Calculated properties

## am-InGaZnO$_{4}$, O atom (neighbours Zn at 1.92 Å (which has 4 O), In at 2.00 Å (4 O), In at 2.07 Å (6 O)), pristine, quenched model 8, 1 eV broadening, energies calibrated against the measured ZnO peak
r2SCAN with half a core hole results
remark: not checked against measurements; a learned potential made the glass
O K-edge XAS peak cross-section (1st of 4 peaks): 0.86 Mb
O K-edge XAS peak cross-section (peak 2 of 4): 0.84 Mb
oxygen K-edge X-ray absorption cross section at peak 3 of 4: 0.82 Mb
O K-edge XAS peak cross-section (peak 4 of 4): 0.54 Mb